La4YSc3Se8 (R-3m)
functional: DFT-r2SCAN
Bader volume averaged over La sites: 23.9 Å³
Bader volume averaged over Y sites: 15.5 Å³
Bader volume averaged over Sc sites: 11.9 Å³
Bader volume averaged over Se sites: 31.0 Å³

Y3Rh7P2 (Cmmm)
functional: DFT-r2SCAN
C11: 247 GPa
C12: 150 GPa
C13: 120 GPa
C22: 250 GPa
C23: 130 GPa
C33: 223 GPa